Within HSE06, the La(Hf)-S(O) complex in monoclinic hafnia (q = 0, S = 1/2, 3-fold coordinated O site with a mean Hf–O distance of 2.08 Å, approximate C1 symmetry) (remark: this charge is never the stable one) is found to have a total spin population on the Hf atoms of 0.00 electrons, a total spin population on the La atoms of 0.03 electrons, a total spin population on the O atoms of 0.42 electrons and a total spin population on the S atoms of 0.55 electrons.
The Mg(Hf)-Si(Hf) complex in ordered Hf₀.₅Zr₀.₅O₂ (#7) (polar orthorhombic, layer-by-layer Hf/Zr ordering on (001), defect charge -1, total spin 1/2, defect point group ≈ C1) was studied in PBEsol on HSE06 geometries (remark: this charge is never the stable one), where its total spin population on the Hf atoms equals -0.01 electrons, its total spin population on the Mg atoms equals 0.00 electrons, its total spin population on the O atoms equals 1.02 electrons, its total spin population on the Si atoms equals 0.00 electrons and its total spin population on the Zr atoms equals -0.01 electrons.
Within DD-PBE0 on HSE06 geometries, the Hf(Si)-V(N) complex in β-silicon nitride (q = -2, S = 1/2, 3-fold coordinated N site with a mean Si–N distance of 1.74 Å, approximate Cs symmetry) is found to have a total spin population on the Hf atoms of 0.46 electrons, a total spin population on the N atoms of 0.24 electrons and a total spin population on the Si atoms of 0.30 electrons.
The Hf(Y)-Hf(Y) complex in cubic yttria (#206) (-1 charge state, spin-1/2, at Y sites with 6 and 6 O neighbors at average distances of 2.28 and 2.28 Å respectively, near-C1 symmetry) was studied in PBEsol on HSE06 geometries, where its total spin population on the Hf atoms equals 0.01 electrons, its total spin population on the O atoms equals 0.37 electrons and its total spin population on the Y atoms equals 0.62 electrons.
Within r²SCAN on HSE06 geometries, a Mn(Hf) center in hafnium silicate (HfSiO₄) (#141) (Q = -1, S = 2, pseudo-C2v symmetry) is found to have a total spin population on the Hf atoms of 0.01 electrons, a total spin population on the Mn atoms of 3.80 electrons, a total spin population on the O atoms of 0.18 electrons and a total spin population on the Si atoms of 0.01 electrons.
Within PBEsol on HSE06 geometries, the Hf(Zr)-Si(Zr) complex in monoclinic zirconium dioxide (-1 charge state, S = 1/2, symmetry close to C1) is found to have a total spin population on the Hf atoms of 0.01 electrons, a total spin population on the O atoms of 0.36 electrons, a total spin population on the Si atoms of 0.56 electrons and a total spin population on the Zr atoms of 0.07 electrons.